DFT results

compound	symmetry	case	method	remark	result
zinc blende GaAs	-	Mn-for-Ga substitution (Mn_Ga), charge 0, spin 2, about C3v symmetry, nucleus: Mn with 4 As at 2.50 to 2.52 Å, part of the defect and with the most spin	r2SCAN on HSE06 geometries	not checked against measurements	quadrupole coupling eQVzz/h of ⁵⁵Mn 24.4 MHz
wurtzite GaN	P63mc	complex formed by a Mn-for-Ga substitution and the F interstitial (Mn_Ga–F_i), charge -1, spin 2, about Cs symmetry, nucleus: Mn with 1 F at 1.82 Å and 4 N at 1.95 to 2.08 Å, part of the defect and with the most spin	HSE06 hybrid DFT	not checked against measurements	quadrupole coupling eQVzz/h of ⁵⁵Mn 24.7 MHz; field-gradient asymmetry η 0.16
InGaZnO4	P2/m	Mn on Ga's site, Ga and Zn ordered in rows, charge -1, spin 5/2, about Cs symmetry, nucleus: Mn with 5 O at 2.06 to 2.27 Å, part of the defect and with the most spin	DD-PBE0 on HSE06 geometries	not checked against measurements; rough, as it's sensitive to the k-mesh; the sign means little, as η is near 1	quadrupole coupling eQVzz/h of ⁵⁵Mn -12.5 MHz